- K2CuAl13Te20 [P1]: r2SCAN+rVV10 mean atomic volume 32.1 Å^3/atom
- Hf2Fe3Si [P63/mmc]: PBEsol mean atomic volume 13.6 Å^3/atom